First-principles data

*CH₃CH₂I → *CH₂CH₂I + *H on CH₂CHCH₂*-precovered Ir(111), 2.9 CH₂CHCH₂* nm⁻² (surface cell area 1.03 nm²) was studied in harmonic transition-state theory on rev-vdW-DF2 (remark: this method missed its lab check on clean surfaces' barriers; the layer rearranges into a higher form than its reference, and a lower one may exist; any barrier to entering the layer is left out; further bonds break past the saddle), where its log10 of the reaction probability per collision from the gas (300 °C, if the layer doesn't block it) equals 0.0.

Within harmonic transition-state theory on RPBE//rev-vdW-DF2, the reaction CoCp2* → Co(cyclo[CCHCHCHCH])(Cp)* + H* on Co/Si-terminated CoSi(100) precovered with 5.1 CH3 per nm² (surface cell area 1.56 nm²) (remark: any barrier to entering the layer is left out; may be too fast, as any rise to the separated fragments isn't counted) is found to have a log10 of the reaction probability per collision from the gas (300 °C, if the layer doesn't block it) of -14.5.

Within harmonic transition-state theory on RPBE//rev-vdW-DF2, the reaction Rh(acac)(cod)* → Rh(cyclo[CH2CH2CHCHCH2CHCHCH])(acac)* + H* on Rh(211) precovered with 11.2 B per nm² (1.78 nm² cell, acac: acetylacetonate, cod: 1,5-cyclooctadiene) (remark: the barrier may be far too high, as the path may not begin at the reactant's lowest pose; may be too fast, as any rise to the separated fragments isn't counted) is found to have a log10 of the reaction probability per collision from the gas (300 °C) of -20.3.

*H₂O → *OH + *H on (CH₃)₃CN*-precovered Mo(110), 2.9 (CH₃)₃CN* nm⁻² (surface cell area 1.75 nm²) was studied in harmonic transition-state theory on rev-vdW-DF2 (remark: this method missed its lab check on clean surfaces' barriers; any barrier to entering the layer is left out), where its log10 of the reaction probability per collision from the gas (300 °C, if the layer doesn't block it) equals -0.5.

the reaction Ru(CH2CHCH2)2(cod)* → Ru(CH2CHCH2)(CH2CCH2)(cod)* + H* on Ru(0001) precovered with 1.9 CH2CHCH2 per nm² (1.59 nm² cell, cod: 1,5-cyclooctadiene) was studied in harmonic transition-state theory on r2SCAN+rVV10//rev-vdW-DF2 (remark: the same calculation in rev-vdW-DF2 missed its lab check on clean surfaces' barriers; any barrier to entering the layer is left out; may be too fast, as any rise to the separated fragments isn't counted), where its log10 of the reaction probability per collision from the gas (300 °C, if the layer doesn't block it) equals 0.0.

Within harmonic transition-state theory on RPBE//rev-vdW-DF2, the reaction Al(C₂H₅)₃* → Al(C₂H₅)₂* + C₂H₅* on the Al/Ir termination of IrAl(110) precovered by F at 9.8 per nm² (surface cell area 1.02 nm²) (remark: the layer has a lower arrangement that the search missed; the saddle has no imaginary mode on a rigid slab; the surface itself rearranges; the search may have missed a lower arrangement of the layer; may include a further rebuilding of the surface; any barrier to entering the layer is left out; may be too fast, as any rise to the separated fragments isn't counted) is found to have a log10 of the reaction probability per collision from the gas (300 °C, if the layer doesn't block it) of -8.7.

dissociation of adsorbed SiH₃CH₃ into SiH₂CH₃* and H* on the Ru/Si-terminated (110) surface of CsCl-type RuSi at an O precoverage of 13.4 nm⁻² (surface cell area 0.97 nm²) was studied in harmonic transition-state theory on optB88-vdW//rev-vdW-DF2 (remark: the same calculation in rev-vdW-DF2 missed its lab check on clean surfaces' barriers; the layer has a lower arrangement that the search missed; the surface itself rearranges; counts from the reactant's rearranged layer; the top may be too high, as its layer is in a higher form than the reactant's; may include a further rebuilding of the surface; the barrier may be too low, as DFT didn't follow the whole path), where its log10 of the reaction probability per collision from the gas (300 °C, if the layer doesn't block it) equals -13.2.

Within harmonic transition-state theory on r2SCAN+rVV10//rev-vdW-DF2, the reaction Si2Cl6* → SiCl2SiCl3* + Cl* on Ni-terminated δ-Ni2Si(100) (axes b < a < c) precovered with 3.8 Cl per nm² (1.05 nm² cell) (remark: the same calculation in rev-vdW-DF2 missed its lab check on clean surfaces' barriers; the layer rearranges into a higher form than its reference, and a lower one may exist; any barrier to entering the layer is left out; DFT didn't follow the whole path; may be too fast, as any rise to the separated fragments isn't counted) is found to have a log10 of the reaction probability per collision from the gas (300 °C, if the layer doesn't block it) of 0.0.